DFT-r2SCAN run on O6Sn2TiZr (space group Amm2), (001) biaxial strain, ε = +0.75% finished: average volume per atom = 13.9 A^3/atom
DFT-PBEsol run on S2ScTl (space group P6_3/mmc), (0001) biaxial strain, ε = +1% finished: average volume per atom = 22.5 A^3/atom